{"compound": "orthorhombic Al4Cu", "space_group": "Immm", "system": "(010) face, 7.7-Å-thick slab", "method": "DFT-PBE", "remark": "doubtful: it includes the strain energy of another functional's geometry", "γ_surf [J m-2]": 1.0}
{"compound": "rhombohedral Cu2SeBr", "space_group": "R3m", "system": "(11-20) face, 3.9-Å-thick slab", "method": "PBE+D3", "γ_surf [J m-2]": 0.5}
{"compound": "tetragonal Al2CuNi", "space_group": "P4/mmm", "system": "(110) face, 8.3-Å-thick slab", "method": "optB86b-vdW", "remark": "doubtful: it includes the strain energy of another functional's geometry", "γ_surf [J m-2]": 1.5}
{"compound": "AlHfN2F", "space_group": "P-6m2", "system": "(11-20) surface, 10.0 Å film", "method": "DFT-PBE", "γ_surf [J m-2]": 1.0}